Computed values

When the (11-20) facet of rhombohedral HfP2Y (R-3m) (7.6 Å thick) is calculated with WC, the electronic DOS in a window of about ±0.2 eV centered on the Fermi energy is 0.425 states/eV per atom. We ran HISS on hexagonal Au5Ba (P6/mmm) and found that its electronic DOS in a window of about ±0.2 eV centered on the Fermi energy is 0.293 states/eV per atom. When Sc2O (P-3m1) is calculated with LDA, the electronic DOS in a window of about ±0.2 eV centered on the Fermi energy is 0.972 states/eV per atom and the average vF is 2.340 10⁵ m/s. When the (10-11) facet of rhombohedral O12V6W (R-3) (11.2 Å thick) is calculated with r2SCAN, the electronic DOS in a window of about ±0.2 eV centered on the Fermi energy is 0.224 states/eV per atom, the spin polarization near the Fermi level is 100 % and the highest spin magnetic moment among all atomic sites is 1.700 μB. We ran HSE06 on the (101) facet of tetragonal AuMoV2 (P4/nmm) (9.0 Å thick) and found that its electronic DOS in a window of about ±0.2 eV centered on the Fermi energy is 0.676 states/eV per atom. When tetragonal BaGeIrSn (P4/nmm) is calculated with LDA, the electronic DOS in a window of about ±0.2 eV centered on the Fermi energy is 0.419 states/eV per atom. We ran LDA+SOC on the (100) facet of tetragonal AlMo (P4/nmm) (9.6 Å thick) and found that its electronic DOS in a window of about ±0.2 eV centered on the Fermi energy is 0.784 states/eV per atom. We ran PBEsol on a (100) film of Ti2ZnAl3 (about 8 Å thick (on the ordered crystal's own axes), with Sn for the outermost Al) and found that its electronic DOS in a window of about ±0.2 eV centered on the Fermi energy is 0.613 states/eV per atom. When the (101) facet of tetragonal Ag5ScY4 (P4/mmm) (10.3 Å thick) is calculated with HSEsol, the electronic DOS in a window of about ±0.2 eV centered on the Fermi energy is 0.548 states/eV per atom. We ran HSE06 on the (11-20) facet of hexagonal AsC2GaMn4 (P-6m2) (5.8 Å thick) and found that its electronic DOS in a window of about ±0.2 eV centered on the Fermi energy is 0.298 states/eV per atom, its spin polarization near the Fermi level is -13.22 % and its highest spin magnetic moment among all atomic sites is 3.172 μB. When the (001) facet of tetragonal LaPb (I41/amd) (16.6 Å thick) is calculated with r2SCAN, the electronic DOS in a window of about ±0.2 eV centered on the Fermi energy is 0.717 states/eV per atom. When a film, in (001) orientation, of AlAu2 (thickness ≈ 11 Å, Zn substituted for the outermost Au) is calculated with PBEsol, the electronic DOS in a window of about ±0.2 eV centered on the Fermi energy is 0.406 states/eV per atom. When rhombohedral Hf2Se6Ta (R-3) is calculated with HSEsol, the electronic DOS in a window of about ±0.2 eV centered on the Fermi energy is 0.341 states/eV per atom. We ran LDA on the (10-10) facet of hexagonal AlIn2La6 (P-62m) (7.3 Å thick) and found that its electronic DOS in a window of about ±0.2 eV centered on the Fermi energy is 1.600 states/eV per atom. We ran HSE06 on the (100) facet of orthorhombic ordered W0.75Mo0.25C (Imm2) (5.8 Å thick) and found that its electronic DOS in a window of about ±0.2 eV centered on the Fermi energy is 0.431 states/eV per atom. When the (11-20) facet of trigonal CuInPd2 (P3m1) (4.4 Å thick) is calculated with HSE06, the electronic DOS in a window of about ±0.2 eV centered on the Fermi energy is 0.652 states/eV per atom. We ran HSE06 on the (010) facet of monoclinic C4HfW3 (C2/m) (4.7 Å thick) and found that its electronic DOS in a window of about ±0.2 eV centered on the Fermi energy is 0.479 states/eV per atom. We ran HSEsol on the (10-10) facet of rhombohedral AlPdY4Zn2 (R-3m) (5.7 Å thick) and found that its electronic DOS in a window of about ±0.2 eV centered on the Fermi energy is 0.543 states/eV per atom. When the (100) facet of tetragonal AgCuOTe (P4/nmm) (3.8 Å thick) is calculated with LDA (remark: doubtful), the electronic DOS in a window of about ±0.2 eV centered on the Fermi energy is 0.599 states/eV per atom. We ran LDA on full-Heusler MgPd2Sb and found that its electronic DOS in a window of about ±0.2 eV centered on the Fermi energy is 0.332 states/eV per atom and its average vF is 7.646 10⁵ m/s. We ran MS-B86bl on a film, in (11-20) orientation, of CTaTiZn (about 9 Å thick, orientation given in the ordered crystal's axes, with hafnium in place of the outermost titanium) and found that its electronic DOS in a window of about ±0.2 eV centered on the Fermi energy is 0.524 states/eV per atom. When the (110) surface of RuRh3 (P4/mmm) (5.7 Å film) is calculated with SCAN+rVV10, the electronic DOS in a window of about ±0.2 eV centered on the Fermi energy is 1.384 states/eV per atom. We ran BEEF-vdW on the (100) facet of monoclinic Ag2Au3In2 (C2/m) (17.7 Å thick) and found that its electronic DOS in a window of about ±0.2 eV centered on the Fermi energy is 0.320 states/eV per atom. When the (110) facet of tetragonal O4WZr (I41/amd) (7.0 Å thick) is calculated with r2SCAN+rVV10, the electronic DOS in a window of about ±0.2 eV centered on the Fermi energy is 0.418 states/eV per atom.